According to GGA-PBEsol, ordered Cd0.5Hg0.5S0.5Se0.5 in P3m1, no. 156 has a stiffness matrix element C44 of 13.05 GPa, a Poisson's ratio from the Hill-averaged bulk and shear moduli of 0.375, an aggregate compressional wave velocity V_P of 3.388 km/s, a transverse sound velocity v_t of the polycrystalline aggregate of 1.515 km/s and a θ_D from elastic constants of 170.2 K.
According to PET-OMat-S (machine-learned potential), Be2Hg2Te7Zn3 in R3m, no. 160 has a stiffness matrix element C44 of 15.70 GPa, a Poisson's ratio from the Hill-averaged bulk and shear moduli of 0.309, an aggregate compressional wave velocity V_P of 3.319 km/s, a transverse sound velocity v_t of the polycrystalline aggregate of 1.746 km/s and a θ_D from elastic constants of 188.2 K.
According to PET-OMAD-S (machine-learned potential), B2C2Sr in I4/mcm, no. 140 has a stiffness matrix element C44 of 57.02 GPa, a Poisson's ratio from the Hill-averaged bulk and shear moduli of 0.215, an aggregate compressional wave velocity V_P of 8.230 km/s, a transverse sound velocity v_t of the polycrystalline aggregate of 4.961 km/s and a θ_D from elastic constants of 721.8 K.
At the PET-MAD-S 1.6+D3(BJ) (machine-learned potential) level, HfO3Sn in R3m, no. 160 shows a stiffness matrix element C44 of 48.04 GPa, a Poisson's ratio from the Hill-averaged bulk and shear moduli of 0.322, an aggregate compressional wave velocity V_P of 5.032 km/s, a transverse sound velocity v_t of the polycrystalline aggregate of 2.580 km/s and a θ_D from elastic constants of 354.6 K.
At the PET-OMat-S (machine-learned potential) level, W2MoSnC4 in P3m1 shows a stiffness matrix element C44 of 12.39 GPa, a Poisson's ratio from the Hill-averaged bulk and shear moduli of 0.428, an aggregate compressional wave velocity V_P of 4.834 km/s, a transverse sound velocity v_t of the polycrystalline aggregate of 1.715 km/s and a θ_D from elastic constants of 243.1 K.
According to PET-OMat-S (machine-learned potential), Al2As5BGa2 in R3m, no. 160 has a stiffness matrix element C44 of 38.25 GPa, a Poisson's ratio from the Hill-averaged bulk and shear moduli of 0.248, a H_V (empirical estimate) of 6.393 GPa, an aggregate compressional wave velocity V_P of 5.344 km/s, a transverse sound velocity v_t of the polycrystalline aggregate of 3.094 km/s and a θ_D from elastic constants of 366.4 K.
According to PET-MAD-S 1.6+D3(BJ) (machine-learned potential), LiZn2AlS4 in I-42m has a stiffness matrix element C44 of 42.94 GPa, a Poisson's ratio from the Hill-averaged bulk and shear moduli of 0.296, an aggregate compressional wave velocity V_P of 5.709 km/s, a transverse sound velocity v_t of the polycrystalline aggregate of 3.073 km/s and a θ_D from elastic constants of 381.2 K.
According to PET-MAD-S 1.6 (machine-learned potential), AgAl2BaGe in I4mm, no. 107 has a stiffness matrix element C44 of 54.21 GPa, a Poisson's ratio from the Hill-averaged bulk and shear moduli of 0.215, an aggregate compressional wave velocity V_P of 4.511 km/s, a transverse sound velocity v_t of the polycrystalline aggregate of 2.717 km/s and a θ_D from elastic constants of 315.8 K.
According to PET-OMat-S (machine-learned potential), NiP2Si in P-4m2, no. 115 has a stiffness matrix element C44 of 38.80 GPa, a Poisson's ratio from the Hill-averaged bulk and shear moduli of 0.369, an aggregate compressional wave velocity V_P of 6.341 km/s, a transverse sound velocity v_t of the polycrystalline aggregate of 2.892 km/s and a θ_D from elastic constants of 377.5 K.
At the MACE-MPA-0 (machine-learned potential) level, CaSSeY in R3m, no. 160 shows a stiffness matrix element C44 of 56.72 GPa, a Poisson's ratio from the Hill-averaged bulk and shear moduli of 0.233, an aggregate compressional wave velocity V_P of 5.388 km/s, a transverse sound velocity v_t of the polycrystalline aggregate of 3.180 km/s and a θ_D from elastic constants of 366.2 K.
At the MACE-MPA-0 (machine-learned potential) level, O6Pd2Ti in P-31m, no. 162 shows a stiffness matrix element C44 of 109.0 GPa, a Poisson's ratio from the Hill-averaged bulk and shear moduli of 0.310, an aggregate compressional wave velocity V_P of 7.029 km/s, a transverse sound velocity v_t of the polycrystalline aggregate of 3.685 km/s and a θ_D from elastic constants of 555.7 K.
According to GGA-PBEsol, AgCs2I6La in P-3m1, no. 164 has a stiffness matrix element C44 of -0.51 GPa.
At the PET-MAD-S 1.6 (machine-learned potential) level, Sr2PdPt in R3m shows a stiffness matrix element C44 of 8.46 GPa, a Poisson's ratio from the Hill-averaged bulk and shear moduli of 0.322, an aggregate compressional wave velocity V_P of 2.851 km/s, a transverse sound velocity v_t of the polycrystalline aggregate of 1.460 km/s and a θ_D from elastic constants of 150.5 K.
At the SevenNet-l3i5+D3(BJ) (machine-learned potential) level, Ca2OsO6 in P-3 shows a stiffness matrix element C44 of 12.65 GPa and a Poisson's ratio from the Hill-averaged bulk and shear moduli of 0.354.
At the HSE level, Al2FeIn in I4/mmm, no. 139 (remark: doubtful) shows a stiffness matrix element C44 of 15.83 GPa and a Poisson's ratio from the Hill-averaged bulk and shear moduli of 0.355.
According to HSEsol, CaCu2SiTe4 in I-42m, no. 121 (remark: doubtful: the cell is unstable against strain in DFT) has a stiffness matrix element C44 of 10.03 GPa, a Poisson's ratio from the Hill-averaged bulk and shear moduli of 0.403, an aggregate compressional wave velocity V_P of 3.416 km/s, a transverse sound velocity v_t of the polycrystalline aggregate of 1.375 km/s and a θ_D from elastic constants of 151.3 K.